Calculated properties

3C-carborundum, substitutional vanadium on the Si site, total spin moment of 1 μB in the 0 charge state and 2 μB in the -1 charge state; HISS (remark: such values missed their lab check); relaxation energy in charge state 0, from the equilibrium geometry of charge state -1: 0.42 eV; Huang–Rhys S of the final charge state 0 after a vertical transition at the geometry of charge state -1: 4.7; effective phonon energy at charge 0, 0/-1 configuration coordinate: 83 meV; relaxation energy in charge state -1, from the equilibrium geometry of charge state 0: 0.42 eV; Huang–Rhys S of the final charge state -1 after a vertical transition at the geometry of charge state 0: 4.8; effective phonon energy at charge -1, 0/-1 configuration coordinate: 82 meV